Calculated properties

| Crystal | Space group | Functional | Result |
|---|---|---|---|
| La2MgSi3 | Fmmm | DFT-r2SCAN | E_form -0.6 eV atom⁻¹ |
| PuS2Cl2 | C2/m | r2SCAN+rVV10 | mh* at 3° from [101] 2.3 m0; hole effective mass along b 35 m0; effective mass of holes in the [10−1] direction 39 m0 |